Calculated properties

At the GGA-PBEsol level, KNbF₆ (Fm3̄m) shows a ρ of 2.17 g/cc and an energy relative to competing phases of -47 meV/atom.
At the r²SCAN level, TlBa2TaNb2O10 (Pmma) shows a ρ of 6.76 g/cc, an energy relative to competing phases of 13 meV/atom and a crystal binding energy relative to isolated atoms of 6.41 eV per atom.
According to r²SCAN+rVV10, KNaCdTe2 (P3m1) has a ρ of 4.24 g/cc, an energy relative to competing phases of 52 meV/atom and a crystal binding energy relative to isolated atoms of 2.61 eV per atom.
According to r²SCAN+U, NaGdZn₆Ni₁₂O₃₂ (Cm) has a ρ of 5.73 g/cc and an energy relative to competing phases of 104 meV/atom.
At the r²SCAN+U level, Ag8Mn7ThF48 (P-1) shows a ρ of 4.69 g/cc and an energy relative to competing phases of 22 meV/atom.
At the r²SCAN+rVV10 level, GaAlSb₂ (I4̄2d) shows a ρ of 4.90 g/cc, an energy relative to competing phases of 3 meV/atom and a crystal binding energy relative to isolated atoms of 3.31 eV per atom.
According to r²SCAN, CaGdPt₂ (P4/mmm) has a ρ of 11.36 g/cc, an energy relative to competing phases of 33 meV/atom, a crystal binding energy relative to isolated atoms of 5.47 eV per atom and a D(EF) of 0.38 per eV per atom.
According to r²SCAN, Hf₂TiAu₂C₂ (R3̄m) has a ρ of 13.06 g/cc, a crystal binding energy relative to isolated atoms of 6.43 eV per atom and a D(EF) of 0.30 per eV per atom.
At the r²SCAN level, Na2SiO3 (Pnma) shows a ρ of 2.65 g/cc, an energy relative to competing phases of -46 meV/atom and a crystal binding energy relative to isolated atoms of 5.11 eV per atom. Measurements on Na2SiO3 (Cmc21) find a density of 2.614 g/cm³.
At the r²SCAN level, Tc₂MnPd₃ (P6̄2m) shows a ρ of 10.94 g/cc, an energy relative to competing phases of 290 meV/atom, a crystal binding energy relative to isolated atoms of 4.65 eV per atom and a D(EF) of 0.86 per eV per atom.
At the r²SCAN level, PdBi₂ (Fm3̄m) shows a ρ of 11.05 g/cc, an energy relative to competing phases of -15 meV/atom, a crystal binding energy relative to isolated atoms of 3.10 eV per atom and a D(EF) of 0.35 per eV per atom. As measured, PdBi2 (froodite, C2/m) has a density of 11.5 g/cm³ (synthetic, measured).
At the r²SCAN level, Bi₆SeO₁₂ (R3̄) shows a ρ of 8.81 g/cc, an energy relative to competing phases of 103 meV/atom and a crystal binding energy relative to isolated atoms of 3.77 eV per atom.
At the r²SCAN level, Zr₂MoC₃ (C2/m) shows a ρ of 7.26 g/cc, an energy relative to competing phases of 82 meV/atom, a crystal binding energy relative to isolated atoms of 7.28 eV per atom and a D(EF) of 0.35 per eV per atom.
According to r²SCAN, RbTiO3 (C2/m) has a ρ of 3.77 g/cc, an energy relative to competing phases of 65 meV/atom and a crystal binding energy relative to isolated atoms of 5.34 eV per atom.
At the r²SCAN+rVV10 level, BiZnReO₇ (P3̄) shows a ρ of 6.66 g/cc, an energy relative to competing phases of 96 meV/atom and a crystal binding energy relative to isolated atoms of 4.62 eV per atom.
According to r²SCAN+rVV10, TiGeSe₃ (Fddd) has a ρ of 5.14 g/cc, an energy relative to competing phases of 40 meV/atom and a crystal binding energy relative to isolated atoms of 4.26 eV per atom.
According to r²SCAN+rVV10, VSbO₂F₆ (Amm2) has a ρ of 4.31 g/cc, an energy relative to competing phases of -30 meV/atom and a crystal binding energy relative to isolated atoms of 4.41 eV per atom.
According to r²SCAN, Sc6InGa (P-6m2) has a ρ of 4.26 g/cc, an energy relative to competing phases of 24 meV/atom, a crystal binding energy relative to isolated atoms of 4.05 eV per atom and a D(EF) of 0.74 per eV per atom.
At the r²SCAN+rVV10 level, Na₂LuBiTe₄ (R3̄m) shows a ρ of 6.27 g/cc, an energy relative to competing phases of 3 meV/atom and a crystal binding energy relative to isolated atoms of 3.49 eV per atom.
According to r²SCAN+rVV10, RbGaTe₂ (I4/mcm) has a ρ of 5.08 g/cc and a crystal binding energy relative to isolated atoms of 3.06 eV per atom.
At the r²SCAN level, Hf₃Sn₂O₈ (P2₁/c) shows a ρ of 8.52 g/cc, an energy relative to competing phases of 31 meV/atom and a crystal binding energy relative to isolated atoms of 6.75 eV per atom.
According to r²SCAN, Ru₉Rh₆PdAu₈ (C2/m) has a ρ of 14.87 g/cc, an energy relative to competing phases of 60 meV/atom, a crystal binding energy relative to isolated atoms of 4.99 eV per atom and a D(EF) of 0.81 per eV per atom.
According to r²SCAN+U+rVV10, AgCoO₂ (P6₃/mmc) has a ρ of 7.65 g/cc and an energy relative to competing phases of -93 meV/atom.
According to r²SCAN+rVV10, chalcopyrite ZnSiN₂ has a ρ of 4.95 g/cc, an energy relative to competing phases of 6 meV/atom and a crystal binding energy relative to isolated atoms of 5.03 eV per atom.
At the r²SCAN level, Mg₉In₁₄GeS₃₂ (Cmm2) shows a ρ of 3.90 g/cc, an energy relative to competing phases of 27 meV/atom and a crystal binding energy relative to isolated atoms of 3.67 eV per atom.
According to DFT-LDA, Zr₅In₁₂Sn₃ (I4/m) has a ρ of 8.59 g/cc, an energy relative to competing phases of 17 meV/atom and a D(EF) of 0.23 per eV per atom.
According to r²SCAN, SrSc₂Hf₂Sb₂S (I4/mmm) has a ρ of 7.06 g/cc, an energy relative to competing phases of 58 meV/atom, a crystal binding energy relative to isolated atoms of 4.97 eV per atom and a D(EF) of 0.65 per eV per atom.
At the r²SCAN level, RbNa9Pt14Cu5Au (C2/m) shows a ρ of 11.28 g/cc, an energy relative to competing phases of 35 meV/atom, a crystal binding energy relative to isolated atoms of 4.08 eV per atom and a D(EF) of 0.38 per eV per atom.
At the r²SCAN level, W32Mo2N35 (Cmmm) shows a ρ of 13.75 g/cc, an energy relative to competing phases of 31 meV/atom and a crystal binding energy relative to isolated atoms of 6.75 eV per atom.
According to r²SCAN, Sc₂ZrO₄ (Cmcm) has a ρ of 5.10 g/cc, an energy relative to competing phases of 184 meV/atom, a crystal binding energy relative to isolated atoms of 6.99 eV per atom and a D(EF) of 0.32 per eV per atom.
According to r²SCAN+rVV10, Sc₂Ge₂Te₅ (P3̄m1) has a ρ of 5.65 g/cc, an energy relative to competing phases of 72 meV/atom and a crystal binding energy relative to isolated atoms of 3.99 eV per atom.
At the r²SCAN level, RbHf₃B₉ (P6/mmm) shows a ρ of 7.59 g/cc, a crystal binding energy relative to isolated atoms of 6.38 eV per atom and a D(EF) of 0.202 per eV per atom.